First-principles data

NbMn₂ (I4/mmm), nonmagnetic calculation
functional: r²SCAN+rVV10
atomic volume: 13.0 Å³/atom

CoSn₂O₆ (P2₁)
functional: r²SCAN+U+rVV10
atomic volume: 11.6 Å³/atom

CaLaO₂ (P3̄m1)
functional: r2SCAN meta-GGA
atomic volume: 15.5 Å³/atom

GaTiO₃ (Pbca)
functional: r²SCAN+U
atomic volume: 12.0 Å³/atom

TcNi₂B₂ (Pmmm)
functional: r2SCAN meta-GGA
atomic volume: 9.1 Å³/atom

Cr₈FeSi₃ (P4₂/mmc)
functional: r2SCAN meta-GGA
atomic volume: 11.3 Å³/atom

ZrAs₂Se₅ (P1̄)
functional: r²SCAN+rVV10
atomic volume: 26.2 Å³/atom

Ca₂HfCrC₂N₂ (P6₃/mmc)
functional: r2SCAN meta-GGA
atomic volume: 12.4 Å³/atom